Computed values

Compound & Case & Theory & Remark & ΔE_ads relative to the clean surface (positive = weaker adsorption) [eV] \\
\hline
atomic H adsorbed on Ru(10-15) precovered with 1.8 dmpd per nm² & 1.69 nm² cell, dmpd: 2,4-dimethylpentadienyl & RPBE//rev-vdW-DF2 & the same calculation in rev-vdW-DF2 missed its lab check on clean surfaces; the clean surface's cell may differ in width & -0.05 \\